Mg3 P2 in R-3c / r2SCAN+rVV10 / formation energy: -0.74 eV atom⁻¹; vs expt.: Mg3 P2 (Ia-3): formation enthalpy -464.42 kJ/mol, or -0.96269 eV/atom (298 K)
Cl1 N1 O3 in P2<sub>1</sub> / vdW-DF3-opt2 / net spin moment: 0.00 μB per atom
Dy1 O1 S2 Sc1 in P4/nmm / r2SCAN, from the elastic constants / v<sub>L</sub> (polycrystal): 5.30 km/s / v<sub>t</sub> (polycrystal): 2.85 km/s / Debye temperature (T<sub>D</sub>) derived from the elastic tensor: 349 K
Li1 Pd2 Zn1 in Fm-3m / PBEsol / atomic volume: 13.1 Å³ per atom
Hf1 Re1 Tc1 in Imma / anisotropic Eliashberg theory in PBEsol / anisotropic Eliashberg T<sub>c</sub>: 14.6 K
FeSi-type CoGe / r2SCAN / rms electron velocity at the Fermi level: 1.39 10⁵ m/s
Be1 I4 Zn1 in I-4 / r2SCAN+rVV10 / computed energy band gap: 3.65 eV
In3 La1 O6 in R-3 / HSE06 / computed direct gap E<sub>g</sub>^dir: 4.00 eV / density: 6.25 g cm⁻³ / energy relative to competing phases: 60 meV per atom
RbSnF3 in P21/m / r2SCAN / formation energy: -2.70 eV atom⁻¹
Cs2NiSb2 in Cmcm, temperature: 300 / Boltzmann equation in r2SCAN+rVV10 / mean phonon thermal conductivity κ<sub>ph</sub> at 300 K calculated using r2SCAN with van der Waals corrections: 0.44 W m-1 K-1 / lowest directional κ<sub>L</sub> at 300 K (r2SCAN, phonon BTE): 0.30 W m-1 K-1 / max-to-min anisotropy ratio of the phonon thermal conductivity at 300 K from r²SCAN BTE calculations: 2.03 / mean fractional phonon linewidth at T = 300 K from r²SCAN Boltzmann transport calculations: 5.9 % / Wigner coherence term as a fraction of the total lattice thermal conductivity at 300 K (r2SCAN, Boltzmann transport): 20 %
As1 Rh3 Sr1 in P4mm / PBE / density: 8.35 g cm⁻³ / energy relative to competing phases: 31 meV per atom / crystal binding energy relative to isolated atoms: 4.80 eV atom⁻¹ / electronic density of states at the Fermi level N(E<sub>F</sub>): 0.86 per eV per atom
B2 Lu3 N4 in Immm / r2SCAN / formation energy: -1.59 eV atom⁻¹
C2 La1 Rh1 in Amm2 / isotropic Eliashberg theory in PBEsol / isotropic Eliashberg T<sub>c</sub>: 0.0 K
LiCoAs in P4/nmm / r2SCAN+rVV10 / atomic volume: 13.8 Å³ per atom
Ba2 Pd1 in R-3m / r2SCAN+rVV10 / formation energy: -0.42 eV atom⁻¹
NbGeAs in P4/nmm / r2SCAN+rVV10 / formation energy: -0.54 eV atom⁻¹